DFT (r2SCAN) gives amorphous FeMoAlB (atomic ratio Fe:Mo:Al:B = 67:10:8:15) (remark: a learned potential made the glass; this method failed its lab check) a phononic thermal conductivity k$_{ph}$ at 300 K of 0.85 W m-1 K-1.
DFT (r2SCAN) gives amorphous Al$_5$Cu$_2$Fe (remark: a learned potential made the glass; some cells are partly ordered; this method failed its lab check) a phononic thermal conductivity k$_{ph}$ at 300 K of 0.67 W m-1 K-1.
DFT (r2SCAN) gives amorphous Fe61Y21Si18 (remark: a learned potential made the glass; this method failed its lab check) a phononic thermal conductivity k$_{ph}$ at 300 K of 0.59 W m-1 K-1.
DFT (r2SCAN) predicts that amorphous CoMoBP (atomic ratio Co:Mo:B:P = 69:6:5:20) (remark: a learned potential made the glass; this method failed its lab check) has a phononic thermal conductivity k$_{ph}$ at 300 K of 0.80 W m-1 K-1.
DFT (r2SCAN) predicts that amorphous CoNbP (atomic ratio Co:Nb:P = 71:12:17) (remark: a learned potential made the glass; this method failed its lab check) has a phononic thermal conductivity k$_{ph}$ at 300 K of 0.81 W m-1 K-1.
DFT (r2SCAN) predicts that amorphous FeZrGaP (atomic ratio Fe:Zr:Ga:P = 65:8:6:21) (remark: a learned potential made the glass; this method failed its lab check) has a phononic thermal conductivity k$_{ph}$ at 300 K of 0.72 W m-1 K-1.
DFT (r2SCAN) gives amorphous TiWCoN (atomic ratio Ti:W:Co:N = 28:28:27:17) (remark: a learned potential made the glass; this method failed its lab check) a phononic thermal conductivity k$_{ph}$ at 300 K of 0.51 W m-1 K-1.
DFT (r2SCAN) gives amorphous FeHfB (atomic ratio Fe:Hf:B = 74:11:15) (remark: a learned potential made the glass; this method failed its lab check) a phononic thermal conductivity k$_{ph}$ at 300 K of 0.69 W m-1 K-1.
DFT (r2SCAN) predicts that amorphous FeCoY (atomic ratio Fe:Co:Y = 68:19:13) (remark: a learned potential made the glass; this method failed its lab check) has a phononic thermal conductivity k$_{ph}$ at 300 K of 0.75 W m-1 K-1.
DFT (r2SCAN) predicts that amorphous NiCoP (atomic ratio Ni:Co:P = 82:12:6) (remark: a learned potential made the glass; some cells are partly ordered; this method failed its lab check) has a phononic thermal conductivity k$_{ph}$ at 300 K of 1 W m-1 K-1.
DFT (r2SCAN) gives amorphous FeCoB (atomic ratio Fe:Co:B = 78:9:13) (remark: a learned potential made the glass; some cells are partly ordered; this method failed its lab check) a phononic thermal conductivity k$_{ph}$ at 300 K of 0.97 W m-1 K-1.
DFT (r2SCAN) predicts that amorphous CoNbSi (atomic ratio Co:Nb:Si = 68:16:16) (remark: a learned potential made the glass; this method failed its lab check) has a phononic thermal conductivity k$_{ph}$ at 300 K of 0.82 W m-1 K-1.
DFT (r2SCAN) predicts that amorphous Fe78Co12B10 (remark: a learned potential made the glass; this method failed its lab check) has a phononic thermal conductivity k$_{ph}$ at 300 K of 0.95 W m-1 K-1.
DFT (r2SCAN) predicts that amorphous Fe68B18Zr14 (remark: a learned potential made the glass; this method failed its lab check) has a phononic thermal conductivity k$_{ph}$ at 300 K of 0.75 W m-1 K-1.
DFT (r2SCAN) predicts that amorphous CoNbFeSi (atomic ratio Co:Nb:Fe:Si = 73:16:6:5) (remark: a learned potential made the glass; some cells are partly ordered; this method failed its lab check) has a phononic thermal conductivity k$_{ph}$ at 300 K of 0.89 W m-1 K-1.
DFT (r2SCAN) predicts that amorphous FeSiB (atomic ratio Fe:Si:B = 73:5:22) (remark: a learned potential made the glass; this method failed its lab check) has a phononic thermal conductivity k$_{ph}$ at 300 K of 0.89 W m-1 K-1.
DFT (r2SCAN) gives amorphous Co56P21Zr12B11 (remark: a learned potential made the glass; this method failed its lab check) a phononic thermal conductivity k$_{ph}$ at 300 K of 0.69 W m-1 K-1.
DFT (r2SCAN) predicts that amorphous CoCrB (atomic ratio Co:Cr:B = 55:22:23) (remark: a learned potential made the glass; this method failed its lab check) has a phononic thermal conductivity k$_{ph}$ at 300 K of 0.90 W m-1 K-1.
DFT (r2SCAN) gives amorphous CoZr (atomic ratio Co:Zr = 88:12) (remark: a learned potential made the glass; this method failed its lab check) a phononic thermal conductivity k$_{ph}$ at 300 K of 0.86 W m-1 K-1.
DFT (r2SCAN) gives amorphous Fe66B18Zr16 (remark: a learned potential made the glass; this method failed its lab check) a phononic thermal conductivity k$_{ph}$ at 300 K of 0.72 W m-1 K-1.
DFT (r2SCAN) predicts that amorphous CoTaB (atomic ratio Co:Ta:B = 59:11:30) (remark: a learned potential made the glass; this method failed its lab check) has a phononic thermal conductivity k$_{ph}$ at 300 K of 0.70 W m-1 K-1.
DFT (r2SCAN) gives amorphous CoHfNb (atomic ratio Co:Hf:Nb = 67:20:13) (remark: a learned potential made the glass; this method failed its lab check) a phononic thermal conductivity k$_{ph}$ at 300 K of 0.59 W m-1 K-1.
DFT (r2SCAN) predicts that amorphous CoSiB (atomic ratio Co:Si:B = 80:9:11) (remark: a learned potential made the glass; some cells are partly ordered; this method failed its lab check) has a phononic thermal conductivity k$_{ph}$ at 300 K of 0.95 W m-1 K-1.
DFT (r2SCAN) gives amorphous ZrCo (atomic ratio Zr:Co = 67:33) (remark: a learned potential made the glass; this method failed its lab check) a phononic thermal conductivity k$_{ph}$ at 300 K of 0.63 W m-1 K-1.
DFT (r2SCAN) predicts that amorphous Co74B14Si7Al5 (remark: a learned potential made the glass; this method failed its lab check) has a phononic thermal conductivity k$_{ph}$ at 300 K of 0.89 W m-1 K-1.
DFT (r2SCAN) gives amorphous FeNb (atomic ratio Fe:Nb = 82:18) (remark: a learned potential made the glass; this method failed its lab check) a phononic thermal conductivity k$_{ph}$ at 300 K of 0.83 W m-1 K-1.
DFT (r2SCAN) gives amorphous WCuFe (atomic ratio W:Cu:Fe = 58:25:17) (remark: a learned potential made the glass; some cells are partly ordered; this method failed its lab check) a phononic thermal conductivity k$_{ph}$ at 300 K of 0.54 W m-1 K-1.
DFT (r2SCAN) gives amorphous FeNbB (atomic ratio Fe:Nb:B = 80:8:12) (remark: a learned potential made the glass; this method failed its lab check) a phononic thermal conductivity k$_{ph}$ at 300 K of 0.86 W m-1 K-1.
DFT (r2SCAN) predicts that amorphous FeNbP (atomic ratio Fe:Nb:P = 78:9:13) (remark: a learned potential made the glass; some cells are partly ordered; this method failed its lab check) has a phononic thermal conductivity k$_{ph}$ at 300 K of 0.88 W m-1 K-1.
DFT (r2SCAN) predicts that amorphous FeHfBP (atomic ratio Fe:Hf:B:P = 55:17:8:20) (remark: a learned potential made the glass; this method failed its lab check) has a phononic thermal conductivity k$_{ph}$ at 300 K of 0.51 W m-1 K-1.
DFT (r2SCAN) gives glassy Fe₀.₄₃Co₀.₃₄B₀.₁₅Ta₀.₀₈ (remark: a learned potential made the glass; this method failed its lab check) a phononic thermal conductivity k$_{ph}$ at 300 K of 0.73 W m-1 K-1.
DFT (r2SCAN) gives amorphous CoNiY (atomic ratio Co:Ni:Y = 57:27:16) (remark: a learned potential made the glass; this method failed its lab check) a phononic thermal conductivity k$_{ph}$ at 300 K of 0.74 W m-1 K-1.